r²SCAN gives a V_Pd^{0} center (12-fold site) in ZnPd5Hf [P4/mmm, tetragonal] (28-atom cell) an average DOS within approximately ±0.4 eV of the Fermi level of 0.398 states/eV per atom.

HSE03 gives the (11-20) surface of Mn2SnF6 [P-31m] (8.3 Å film) a largest atomic spin magnetic moment of 4.426 Bohr magnetons.

r²SCAN predicts that a V_Y^{0} center (next to 4 Ga and 3 Pd) in GaPdY2 [P21/m, monoclinic] (32-atom cell, from the pure elements) has a formation enthalpy of 3.1 eV.

PET-MAD-S 1.6 (machine-learned potential) gives the (10-11) surface of Ba2N [R-3m] (16.8 Å film) a surface formation energy of 0.3 J/m2.

EAM (force field) predicts that CuAl3Ti [Cm, monoclinic] has an atomic volume of 16 A^3/atom.

HSE06+D3 predicts that a 2D slab of VTeI [P21/m, monoclinic] (2 layers) has a CBM depth below vacuum of 4.6 eV.

r²SCAN predicts that a La_Y center in Sc2Y3Sb3 [P63/mcm, hexagonal] (8.33% La) has an average DOS within approximately ±0.4 eV of the Fermi level of 0.779 states/eV per atom.

HSE06 gives a V_Ge^{0} center (site 3 of 3) in InPt3La2Ge4 [P-4m2, tetragonal] (30-atom cell, from the pure elements) (remark: doubtful: it includes the strain energy of another functional's geometry) a formation enthalpy of 1.3 eV.